First-principles data

1. rhombohedral Lu<sub>2</sub>NS (R3m, #160): HSE06 volume 16.5 Å³ per atom
2. zinc-blende CdTe (F-43m): rMGGAC calculated band gap 2.10 eV [observed: band gap = 1.56 eV (0 K)]